Computed values

Calculations on Zn3S2Se in #160 with r2SCAN+SOC yield a conduction-band effective mass of 0.17 mₑ.
With DFT-PBEsol, we obtain for monoclinic AlNbO4 in C2/m (+0.75% uniaxial strain along [010]) (remark: doubtful) a conduction-band effective mass of 1.28 mₑ.
Calculations on Mg2HgZnSeTe3 in #25 with DFT-PBEsol yield a conduction-band effective mass of 0.10 mₑ.
With HLE16, we obtain for Ba3Sc4O9 in #148 a conduction-band effective mass of 1.17 mₑ.
Calculations on double perovskite strontium aluminum tantalate with DFT-PBEsol yield a conduction-band effective mass of 0.76 mₑ.
Calculations on SrCu2O2 in #141 with DFT-PBEsol yield a conduction-band effective mass of 0.30 mₑ.
Calculations on PO2 in #14 with rev-vdW-DF2 yield a conduction-band effective mass of 0.87 mₑ.
Calculations on C24H16S2 in #14 with r2SCAN+D3(BJ)-ATM yield a conduction-band effective mass of 1.89 mₑ.
With MS-PBEl, we obtain for tetragonal CHN in I4mm (at 4 GPa) a conduction-band effective mass of 1.29 mₑ.
With DFT (LDA), we obtain for ZnSe (zinc(II) selenide) in #136 (+1.5% biaxial strain in the (100) plane) a conduction-band effective mass of 0.09 mₑ. In the lab, unstrained ZnSe (phase not stated) shows an electron mass of 0.17 m_e (300 K, zincblende and wurtzite not distinguished).
Calculations on Sr3PbO4 in #221 with r2SCAN+rVV10 yield a conduction-band effective mass of 0.34 mₑ.
Calculations on Ba3CaS4 in #123 with DFT-PBEsol yield a conduction-band effective mass of 0.44 mₑ.
With DFT-PBEsol, we obtain for PbGa2Te4 in #66 a conduction-band effective mass of 0.14 mₑ.
With MS-B86bl, we obtain for WO3 in Pm-3m (remark: doubtful) a conduction-band effective mass of 0.24 mₑ. When WO3 (P21/c) is measured, the electron mass is 0.9 m_e (298 K, approximate value).
Calculations on Mg2Cd2S3Se in #5 with DFT-r2SCAN yield a conduction-band effective mass of 0.22 mₑ.
With MGGAC, we obtain for beta-lead monoxide a conduction-band effective mass of 0.33 mₑ.
Calculations on InAl2BN4 in #8 with LAK yield a conduction-band effective mass of 0.30 mₑ.
With HSE06+D3(BJ), we obtain for In2Ga2S3Se in #160 (remark: doubtful) a conduction-band effective mass of 0.17 mₑ.
Calculations on SbInF6 in #148 (-0.75% biaxial strain in the (0001) plane) with DFT-HSE06 (remark: doubtful: it relaxed to a cell whose proportions differ from the given one's by over 8%) yield a conduction-band effective mass of 0.53 mₑ.
With rev-vdW-DF2, we obtain for GeP2O6F2 in #147 a conduction-band effective mass of 0.77 mₑ.
With DFT-HSE06, we obtain for CdHgZn4Se6 in P3m1 a conduction-band effective mass of 0.11 mₑ.
Calculations on fcc xenon in #225 with HSE06+D3 yield a conduction-band effective mass of 0.45 mₑ.
Calculations on LiAg2TaSe4 in #82 (-4.5% uniaxial strain along [100]) with DFT-r2SCAN (remark: doubtful) yield a conduction-band effective mass of 0.76 mₑ.
Calculations on C18H10Cl2O2S2 in #2 (-3.6% uniaxial strain along [100]) with optB88-vdW (remark: doubtful) yield a conduction-band effective mass of 8.37 mₑ.
With AM05, we obtain for Ba4SnBr10 in #87 a conduction-band effective mass of 1.42 mₑ.
Calculations on spinel cadmium aluminate (at 4 GPa) with DFT-r2SCAN yield a conduction-band effective mass of 0.34 mₑ.
With DFT-r2SCAN, we obtain for Cd2HgS2Te in I-4m2 a conduction-band effective mass of 0.07 mₑ.
Calculations on BeCdHgTe3 in #156 with DFT-r2SCAN yield a conduction-band effective mass of 0.08 mₑ.
Calculations on NaCl (table salt) in #160 with DFT-PBEsol yield a conduction-band effective mass of 0.48 mₑ.
Calculations on Na2LaYSe4 in #10 with DFT-PBEsol (remark: doubtful) yield a conduction-band effective mass of 0.52 mₑ.
Calculations on GaN in R3m with DFT-r2SCAN yield a conduction-band effective mass of 0.17 mₑ. Measurements on GaN (P63mc) find an electron mass of 0.2 m_e.
Calculations on RbZnAs in #194 with DFT-HSE06 yield a conduction-band effective mass of 0.09 mₑ.